DFT results

Task: estimate the r2SCAN result for CoAuSe4 (P2/m).
Answer: density 7.58 g/cm³, energy above competing phases -8 meV/atom, cohesive energy 3.26 eV/atom and states at Fermi level 0.07 per eV per atom

Q: What does r2SCAN give for the (13-41) surface of MgNi3H6 (R-3m) (no spin)?
A: The surface energy is 0.40 J/m2.

Task: estimate the r2SCAN result for the (0001) Pb₃Zr₅ surface (#193).
Answer: surface energy 1.36 J/m2

Task: estimate the r2SCAN result for RhPSe (Pbca).
Answer: energy of formation -0.75 eV/atom

Task: estimate the HSE06 result for CuIY (#164).
Answer: calculated band gap 0.00 eV

Q: What does G0W0 with spin-orbit coupling give for ordered Ge₀.₅Si₀.₅O₂ (#152)?
A: The calculated band gap is 8.18 eV.

Task: estimate the r²SCAN+rVV10 result for CdMnTe₃Zn (#44).
Answer: largest atomic moment 4.32 μB, magnetisation 0.00 T and lead of parallel spins over the best other order -63 meV per magnetic atom

Q: What does AFQMC on cohesion (against r²SCAN) give for monoclinic AlNbO₄ (#12)?
A: The correction by AFQMC to the cohesive energy is 0.00 eV per atom.

Task: estimate the r²SCAN+rVV10 result for the (0001) Ge₃LiSbTe₅ surface (#160) (remark: may be polar).
Answer: surface energy 0.52 J/m2

Q: What does r²SCAN+U give for AlCrF6 (Fm-3m)?
A: The net moment is 0.00 μB/atom.

Q: What does PBEsol+DMFT at 600 K with a fixed double counting, paramagnetic give for B₂CoNb₂ (#127)?
A: The paramagnet's gap by DMFT is 0.0 eV, the mass enhancement by DMFT is 2.74, the electronic heat capacity coefficient γ by DMFT, per formula unit is 59.7 mJ/(mol K²), the largest instantaneous local moment along one axis by DMFT is 1.70 μB and the paramagnet's largest lasting local moment along one axis by DMFT is 1.08 μB.

Q: What does AMSET (on r²SCAN's bands) give for CaGeTe₂ (#166) (light: 638, lifetime: 1, gap: HSE06, bands: semilocal)?
A: The mobility of electrons in the cell is 61.9 cm²/(V s) and the mobility of holes in the cell is 21.7 cm²/(V s).

Task: estimate the r2SCAN result for GeNTi₃ (#63).
Answer: density 5.72 g/cm³, energy above competing phases -36 meV/atom, cohesive energy 5.81 eV/atom and states at Fermi level 0.47 per eV per atom

Task: estimate the AFQMC on cohesion (against r²SCAN) result for GaMg₂O₆Sb (#146).
Answer: correction by AFQMC to the cohesive energy -0.03 eV per atom

Q: What does r2SCAN give for the (101) surface of Cr2Th3N6 (I4/mmm)?
A: The work function is 3.41 eV.

Q: What does r²SCAN+rVV10 give for the (100) surface of β-SeO2 (Pmc21)?
A: The surface energy is 0.43 J/m2.